crystal  system  functional  remark  result
OH-terminated α-cristobalite SiO₂(101), 4.9 single SiOH/nm²  reaction O-Zr(C5H5)(NMe2)2* + O3 → O-Zr(C5H5)(NMe2)(NMeCH2-OOOH)* (oxidant's insertion; following O-H* + ZrCp(NMe2)3 → O-Zr(C5H5)(NMe2)2* + HNMe2; the grafted Zr is bonded to one O of the surface), 1.63 nm² supercell  r2SCAN+rVV10  -  length of the new C-O bond in the product 1.47 Å; length of the new H-O bond in the product 0.97 Å
amorphous HfO₂ with 6.7 OH/nm²  reaction benzaldehyde → benzaldehyde* (bound by its C and its O), surface cell area 1.19 nm²  r2SCAN+rVV10  one patch of a glass that a learned potential made  length of the new C-O bond in the product 1.54 Å; length of the new O-Hf bond in the product 2.08 Å